Computed values

Task: estimate the GGA-PBEsol result for a 2D sheet of WSe₂.
Answer: lattice constant a 3.270 Å, mean distance to the nearest neighbour 2.523 Å, height between the outermost atoms 3.346 Å and mean distance from Se to its 3 nearest neighbours 2.523 Å

Task: estimate the HSE06@PBE result for orthorhombic Ba₂CaHf₃O₉ [Amm2].
Answer: calculated band gap 5.4 eV

Q: What does PET-OMat-S (machine-learned potential) give for a (11-20)-oriented surface of hexagonal WN₂ [P6₃/mmc] (slab thickness = 7.3 Å)?
A: The surface energy is 3.2 J/m2.

Task: estimate the PET-OMat-S (machine-learned potential) result for orthorhombic NbW₂ [Cmmm].
Answer: volume 17 Å³/atom

Q: What does GGA-PBE give for monoclinic GaInO₃ [Cm]?
A: The mean distance from In to its 4 nearest neighbours is 2.114 Å.

Task: estimate the HSE06@PBE result for the (11-20) surface of GaAlPAs [P3m1] (5.9 Å film).
Answer: ionization energy 5.9 eV

Task: estimate the MACE-MPA-0 (machine-learned potential) result for a (11-20)-oriented surface of rhombohedral InScO₃ [R3c] (slab thickness = 10.8 Å).
Answer: surface energy 1.3 J/m2

Task: estimate the WC result for a neutral Ge-on-Si antisite (Ge_{Si}) (site 3 of 4) in monoclinic GeSi₂N₄ [Pm] (28-atom simulation cell).
Answer: calculated widest gap near the Fermi level 3.534 eV and calculated gap between filled and empty levels 3.534 eV